Simulation summary

rev-vdW-DF2 run on the reaction CH3CCH2* → CH2CCH2* + H* on Al/Ir-terminated IrAl(110) finished: length of the breaking C-H bond in the transition state = 1.46 Å, absolute value of the transition-state imaginary frequency, frozen slab = 654 cm-1, net adsorbate charge at the transition state from Bader analysis = -0.78 e, ZPE difference between transition state and initial state = -0.12 eV
rev-vdW-DF2 run on reaction Ir(acac)* → Ir(CH3C(O)CC(CH3)O)* + H* on Ir(211), acac: acetylacetonate finished: length of the breaking C-H bond in the transition state = 1.51 Å, absolute value of the transition-state imaginary frequency, frozen slab = 919 cm-1, net adsorbate charge at the transition state from Bader analysis = -0.27 e, ZPE difference between transition state and initial state = -0.13 eV
rev-vdW-DF2 run on H atom transfer from adsorbed CH3CH2CH3 to the Si-terminated NiSi2(111) surface, leaving CH3CH2CH2* finished: length of the breaking C-H bond in the transition state = 1.47 Å, absolute value of the transition-state imaginary frequency, frozen slab = 1253 cm-1, net adsorbate charge at the transition state from Bader analysis = -0.32 e, ZPE difference between transition state and initial state = -0.15 eV
rev-vdW-DF2 run on CH2CHCHCH2* + O* → CH2CHCHCH* + OH* step on the (111) surface of Rh finished: length of the breaking C-H bond in the transition state = 1.43 Å, H–O distance in the transition state, forming bond = 1.29 Å, absolute value of the transition-state imaginary frequency, frozen slab = 1652 cm-1, net adsorbate charge at the transition state from Bader analysis = -0.84 e, ZPE difference between transition state and initial state = -0.21 eV
rev-vdW-DF2 run on the reaction CH2C* + O* → CHC* + OH* on Co(0001) finished: length of the breaking C-H bond in the transition state = 1.43 Å, H–O distance in the transition state, forming bond = 1.29 Å, absolute value of the transition-state imaginary frequency, frozen slab = 1570 cm-1, net adsorbate charge at the transition state from Bader analysis = -1.48 e, ZPE difference between transition state and initial state = -0.18 eV
rev-vdW-DF2 run on the reaction CH2CC* → CHCC* + H* on Si-terminated CoSi2(111) finished: length of the breaking C-H bond in the transition state = 1.63 Å, absolute value of the transition-state imaginary frequency, frozen slab = 850 cm-1, net adsorbate charge at the transition state from Bader analysis = -1.67 e, ZPE difference between transition state and initial state = -0.17 eV
rev-vdW-DF2 run on loss of one H atom from adsorbed CH3CH2CHCH2 to the Mo(110) surface, leaving CH3CHCHCH2* and H* finished: length of the breaking C-H bond in the transition state = 1.55 Å, absolute value of the transition-state imaginary frequency, frozen slab = 901 cm-1, net adsorbate charge at the transition state from Bader analysis = -0.89 e, ZPE difference between transition state and initial state = -0.16 eV
rev-vdW-DF2 run on loss of one H atom from adsorbed C2H6 to the Ru(0001) surface, leaving C2H5* and H* finished: length of the breaking C-H bond in the transition state = 1.58 Å, absolute value of the transition-state imaginary frequency, frozen slab = 918 cm-1, net adsorbate charge at the transition state from Bader analysis = -0.14 e, ZPE difference between transition state and initial state = -0.15 eV
rev-vdW-DF2 run on the reaction cyclo[CH2CH2CH2CHCH]* → cyclo[CH2CH2CHCHCH]* + H* on Si-terminated C54-TiSi2(111) finished: length of the breaking C-H bond in the transition state = 1.58 Å, absolute value of the transition-state imaginary frequency, frozen slab = 681 cm-1, net adsorbate charge at the transition state from Bader analysis = -0.99 e, ZPE difference between transition state and initial state = -0.17 eV
rev-vdW-DF2 run on reaction Hf(Cp)* → Hf(cyclo[CCHCHCHCH])* + H* on Si-terminated HfSi(210) (axes b < c < a) finished: length of the breaking C-H bond in the transition state = 1.63 Å, absolute value of the transition-state imaginary frequency, frozen slab = 780 cm-1, net adsorbate charge at the transition state from Bader analysis = -0.01 e, ZPE difference between transition state and initial state = -0.16 eV
rev-vdW-DF2 run on reaction Cu(hfac)2* → Cu(CF3C(O)CC(CF3)O)(hfac)* + H* on Al-terminated θ-CuAl2(001) precovered with 3.8 CH3 per nm², 1.83 nm² cell, hfac: hexafluoroacetylacetonate (remark: the surface itself rearranges; the search may have missed a lower arrangement of the layer) finished: length of the breaking C-H bond in the transition state = 1.65 Å, absolute value of the transition-state imaginary frequency, frozen slab = 1166 cm-1, ZPE difference between transition state and initial state = -0.21 eV
rev-vdW-DF2 run on CH2CH* + O* → C2H2* + OH* step on the (110) surface of W (remark: a lower path, on which other bonds change too, may exist) finished: length of the breaking C-H bond in the transition state = 1.49 Å, H–O distance in the transition state, forming bond = 1.23 Å, absolute value of the transition-state imaginary frequency, frozen slab = 1431 cm-1, net adsorbate charge at the transition state from Bader analysis = -1.95 e, ZPE difference between transition state and initial state = -0.10 eV
rev-vdW-DF2 run on loss of one H atom from adsorbed CH3C(CH)OH to the Cu(111) surface, leaving CH2C(CH)OH* and H* finished: length of the breaking C-H bond in the transition state = 1.72 Å, absolute value of the transition-state imaginary frequency, frozen slab = 957 cm-1, net adsorbate charge at the transition state from Bader analysis = -0.53 e, ZPE difference between transition state and initial state = -0.18 eV
rev-vdW-DF2 run on CH2CHC(O)CHCHCHC* + O* → CH2CHC(O)CHCCHC* + OH* step on the (111) surface of Ni finished: length of the breaking C-H bond in the transition state = 1.48 Å, H–O distance in the transition state, forming bond = 1.24 Å, absolute value of the transition-state imaginary frequency, frozen slab = 1524 cm-1, net adsorbate charge at the transition state from Bader analysis = -1.91 e, ZPE difference between transition state and initial state = -0.18 eV
rev-vdW-DF2 run on reaction cyclo[CH2CH2CH2CH2CH2CH]* → cyclo[CH2CH2CH2CH2CHCH]* + H* on Mo/N-terminated β-Mo2N(001) finished: length of the breaking C-H bond in the transition state = 1.60 Å, absolute value of the transition-state imaginary frequency, frozen slab = 805 cm-1, net adsorbate charge at the transition state from Bader analysis = -0.44 e, ZPE difference between transition state and initial state = -0.11 eV
rev-vdW-DF2 run on C2H5(ads) → CH3CH(ads) + H(ads) on Si-terminated PtSi(011) (axes b < a < c) finished: length of the breaking C-H bond in the transition state = 1.86 Å, absolute value of the transition-state imaginary frequency, frozen slab = 608 cm-1, net adsorbate charge at the transition state from Bader analysis = -0.61 e, ZPE difference between transition state and initial state = -0.15 eV